DFT-r2SCAN run on Ti5CuAu2 (space group P4/mmm) finished: atomic volume = 16.4 Å^3/atom
DFT-r2SCAN run on LiSr2IrO6 (space group Cmc21) finished: E_f = -1.99 eV/atom
an optimally tuned hybrid (PBE-based) run on Mg₁₂TeS₁₁ (space group No. 47) finished: tuned fraction of short-range exact exchange = 38.4 %, Wannier spread Ω of the orbital used for tuning = 2.69 Å²
HSEsol run on BiIn₃₁Sn₈S₃₂ (space group No. 146) finished: E_f = -0.57 eV/atom
DFT-r2SCAN run on Ag₉Sb₈O₂₄ (space group No. 6) finished: E_f = -1.10 eV/atom
DFT-r2SCAN run on LuScAl (space group No. 99) (remark: the magnetic order is undecided) finished: max. atomic moment = 0.25 μ_B, saturation magnetization = 0.00 T, magnitude of the spin polarisation P at the Fermi energy = 0.00 %, min(E_non-FM) − E_FM = -1 meV per magnetic atom
DFT-r2SCAN run on (101)-oriented Li₃Ta₈Ir₈Al₃Sn₅ surface (space group No. 25) (remark: may be polar) finished: E_surf = 2.08 J m⁻²
DFT-PBEsol run on (110)-oriented Au₂HfAl surface (space group No. 225) finished: workfunction = 4.66 eV
DFT-HSE06 run on In2(CN2)3 (space group R-3c) finished: calculated minimum direct band gap = 3.37 eV
DFT-r2SCAN run on AgHgVO₄ (space group No. 74) finished: modulus of elasticity in shear = 18 GPa, Young modulus = 50 GPa
r²SCAN+rVV10 run on PdSiSe₃ (space group No. 58) finished: crystal density = 5.21 g cm⁻³, decomposition energy (negative if stable) = 40 meV atom⁻¹, cohesive energy = 3.89 eV/atom
a search for hops corrected in HSE06 (with a learned potential, which alone relaxed some or all structures) run on Gd₂Mn₂O₇ (space group No. 227), ion: Cu, by: interstitial, directions: 1 finished: HSE06 diffusion barrier for interstitial copper along the most favourable path = 1.89 eV
DFT-r2SCAN run on NbMoS₃ (space group No. 182) finished: modulus of elasticity in shear = 82 GPa, Young modulus = 201 GPa
r²SCAN+rVV10 run on KIn₃As₂Se₂ (space group No. 119) finished: E_f = -0.70 eV/atom
DFT-r2SCAN run on (101̄0)-oriented CaCu5-type YCu₅ surface, slab: large finished: r²SCAN ΔE_ads(H) = -0.88 eV, r²SCAN ΔE_ads(S) = -3.23 eV, E_ads(H) − E_ads(S) (r2SCAN) = 2.35 eV
the study of doping limits (r²SCAN, against HSE06's band edges) run on Cu6GeSi2S9 (space group Cc) finished: depth of the n-type pinning level below the bottom of the conduction band = 0.76 eV
DFT-r2SCAN run on Sr3Ru3O13 (space group P-1) finished: bulk modulus K = 55 GPa
DFT-HSE06 run on Mg2GeTe4 (space group I-4) finished: calculated minimum direct band gap = 1.72 eV
DFT-r2SCAN run on dysprosium orthoborate (space group No. 167) finished: bulk modulus K = 154 GPa
DFT-r2SCAN run on KTa₂S₄ (space group No. 59) finished: crystal density = 5.57 g cm⁻³, decomposition energy (negative if stable) = -22 meV atom⁻¹, cohesive energy = 5.51 eV/atom, density of states at the Fermi energy = 0.33 per eV per atom
DFT-r2SCAN run on Zr₂Au₂C (space group No. 164) finished: atomic volume = 17.6 Å^3/atom
DFT-r2SCAN run on WGa (space group P4/nmm) finished: E_f = 0.10 eV/atom
DFT-r2SCAN run on AgCr₂F₇ (space group No. 2) finished: atomic volume = 14.1 Å^3/atom
r²SCAN+rVV10 run on Ba₁₃B₆₆ (space group No. 123) finished: crystal density = 4.36 g cm⁻³, decomposition energy (negative if stable) = 24 meV atom⁻¹, cohesive energy = 6.11 eV/atom, density of states at the Fermi energy = 0.03 per eV per atom
DFT-r2SCAN run on Lu₆Os₆Ga₁₆Si (space group No. 160) finished: E_f = -0.48 eV/atom
r²SCAN+rVV10 run on PbTiI6 (space group P-1) finished: calculated band gap E_g = 1.04 eV
DFT-r2SCAN run on Sr₃Ge₂Sb₄ (space group No. 14) finished: atomic volume = 33.2 Å^3/atom
DFT-r2SCAN run on neodymium oxytelluride (space group No. 139) finished: crystal density = 6.97 g cm⁻³, decomposition energy (negative if stable) = -183 meV atom⁻¹
DFT-r2SCAN run on BaScO₃ (space group No. 221) finished: total magnetic moment per atom = 0.20 Bohr magnetons per atom
DFT-r2SCAN run on Sc₂Ti₃C₄ (space group No. 12) finished: modulus of elasticity in shear = 118 GPa, Young modulus = 285 GPa
DFT-HSE06 run on BeCrV5B7As2O32 (space group P2) finished: calculated band gap E_g = 3.44 eV
DFT-r2SCAN run on LaCoSi₂ (space group No. 63) finished: atomic volume = 18.0 Å^3/atom